1. ordered Mg0.25Zn0.75Se (P-43m, cubic), Be_Zn, atomically ordered alloy, each species in equilibrium with its pure elemental phase: hybrid DFT (HSE06) (remark: not checked against measurements) formation energy with the Fermi level at midgap 0.07 eV, ground-state defect charge for E_F − E_V = E_g/2 0.00 e, defect formation energy ΔH_D,q (q = 0, E_F = E_V) 0.07 eV
2. gaseous Ru(OMe)3, name: trimethoxoruthenium: G0W0@ωB97X-D3(BJ)//ωB97X-D3(BJ) (remark: not checked against measurements) binding energy of occupied level 1, counted from the highest, with levels of like energy grouped 8.2 eV, binding energy of occupied level 2, counted from the highest, with levels of like energy grouped 8.2 eV, binding energy of occupied level 3, counted from the highest, with levels of like energy grouped 8.6 eV, binding energy of occupied level 4, counted from the highest, with levels of like energy grouped 10.2 eV, binding energy of occupied level 5, counted from the highest, with levels of like energy grouped 10.6 eV, binding energy of occupied level 6, counted from the highest, with levels of like energy grouped 11.4 eV
3. Zn and Si co-doped wurtzite AlN (16.7% and 16.7% of cation sites, respectively), (0001) film under +3% biaxial strain, one quasirandom Al32Zn8Si8N48 supercell, lowest of the unconstrained polarization-reversal paths found, 48 f.u. reversed: DFT (LDA) (remark: not checked against measurements) energy barrier for polarization reversal 78.0 meV per formula unit
4. bare molybdenum (110) substrate, band of the bend of CH bonded to two C and Mo (the 5th highest in wavenumber of 6 such; one mode per cell) at the reacting site after the step aniline → NHPh* + H* (aniline dissociates at a bond to H), lateral cell size 1.1 nm²: rev-vdW-DF2 (remark: such values missed their lab check in r2SCAN+rVV10; the product may have lower forms) harmonic frequency ω 788 cm^-1
5. adsorbed CH3CH2O on Ru(0001) bearing 1.3 preadsorbed 1,5-cyclooctadiene (cod) molecules per nm², 1.59 nm² cell, cod: 1,5-cyclooctadiene: RPBE//rev-vdW-DF2 (remark: the same calculation in rev-vdW-DF2 missed its lab check on clean surfaces) ΔE_form with CH4, H2O and H2 gases as the energy reference 2.04 eV
6. a-SiCN:H with 21 at.% H (modeled as Si46N32C26H28), reaction Si-H + HBr → Si-Br + H2 of one molecule with one Si-H bond, at one typical bond of length 1.5 Å, where the Si under attack is bound to H at 1.50 Å and three C at 1.78, 1.82 and 1.97 Å, and the departing H to 1 Si: r2SCAN on r2SCAN+rVV10 geometries (remark: barely checked against measurements; the glass is a bond-switching model; other bonds change too; this glass's gap and easiest reactions may be those of defects; probably about 0.2 eV too low, to judge by coupled cluster on molecules) barrier height ΔE‡ relative to the infinitely separated molecule and glass 1.05 eV, ΔE‡ relative to the molecule's lowest minimum beside the bond 1.21 eV
7. the reaction Ti(N(CH3)2)2Cl2* + SiH3* → Ti(N(CH3)2)2Cl* + SiH3Cl* on Si/Ti-terminated C54-TiSi2(131) (axes a < b < c): harmonic transition-state theory on optB88-vdW//rev-vdW-DF2 (remark: the same calculation in rev-vdW-DF2 missed its lab check on barriers) lg(k_f/s⁻¹) at 200 °C, site-normalised, unit coverages 2.1, lg(k_f/s⁻¹) at 300 °C, site-normalised, unit coverages 4.3, lg(k_f/s⁻¹) at 400 °C, site-normalised, unit coverages 5.9, log10 of the site-normalized backward rate constant in s⁻¹ at unit coverages, 300 °C 4.0
8. InP (F-43m) with N replacing 3.12% of the P atoms (6.1×10²⁰ cm⁻³), regular array of uncharged dopant atoms, r2SCAN+rVV10-optimized cell of the undoped host, spin-orbit effects omitted: LAK on r2SCAN geometries (remark: not checked against measurements) energy of the lowest split conduction-band-edge level in the doped crystal relative to the undoped edge -0.475 eV, unfolded spectral weight of the lowest component of the split conduction band minimum 64 %, shift with doping of the next-to-lowest level of the split conduction band minimum (CBM) 0.424 eV, spectral weight carried by the second-lowest level arising from the conduction-band-edge splitting 29 %